DFT results

crystal  symmetry  system  functional  result  experiment
Pb2ZrTiO6  Amm2  +0.75% biaxial strain in the (001) plane  PBEsol  hole effective mass (harmonic mean over directions) 0.566 m₀; total energy per atom referenced to zero strain 0.891 meV/atom; mean in-plane stress σ$_∥$ (positive = tensile) 1.538 GPa  -
scandium aluminate (ScAlO$_3$)  R3c, rhombohedral  -  mBJ  hole effective mass (harmonic mean over directions) 1.367 m₀  -
ordered InSe$_{0.5}$S$_{0.5}$  -  nanosheet, biaxial in-plane strain ε = +1.5%  PBE+D4  hole effective mass (harmonic mean over directions) 4.059 m₀; total energy per atom referenced to zero strain 3.262 meV/atom; mean in-plane 2D stress (positive = tensile) 1.025 N/m  -
Y$_2$InN$_3$  P$\bar{3}$m1, trigonal  -  PBE  hole effective mass (harmonic mean over directions) 0.463 m₀  -
Ga$_2$AlPAs$_2$  Imm2, orthorhombic  biaxial ε$_∥$ = +0.5%, (001) plane  mBJ  hole effective mass (harmonic mean over directions) 0.279 m₀  -
ordered ZnTe$_{0.75}$S$_{0.25}$  Cm, monoclinic  -  PBEsol  hole effective mass (harmonic mean over directions) 0.229 m₀  -
ordered Ga$_{0.5}$Al$_{0.5}$As  Cm, monoclinic  biaxial ε$_∥$ = +1.6%, (100) plane  PBEsol  hole effective mass (harmonic mean over directions) 0.148 m₀; total energy per atom referenced to zero strain 5.698 meV/atom; mean in-plane stress σ$_∥$ (positive = tensile) 2.450 GPa  -
3C-gallium phosphide  -  [110] axis strained uniaxially by -2%  LDA  hole effective mass (harmonic mean over directions) 0.218 m₀; total energy per atom referenced to zero strain 3.656 meV/atom; σ (uniaxial, tension positive) -2.979 GPa  unstrained GaP (sphalerite, F-43m): hole mass 0.67 m_e
YAl4N5  I4/mmm  -  r²SCAN  hole effective mass (harmonic mean over directions) 0.325 m₀  -
InAl4Sb5  Cm  -  PBE  hole effective mass (harmonic mean over directions) 0.156 m₀  -
B$_2$NP  R3m, rhombohedral  -  PBE  hole effective mass (harmonic mean over directions) 0.300 m₀; Voigt–Reuss–Hill shear modulus 182.9 GPa; modulus of elasticity (Hill average) 426.6 GPa; stiffness matrix element C11 424.9 GPa; stiffness matrix element C12 99.24 GPa  -
Pb$_2$AsVO$_6$  Amm2, orthorhombic  -  SCAN  hole effective mass (harmonic mean over directions) 0.557 m₀  -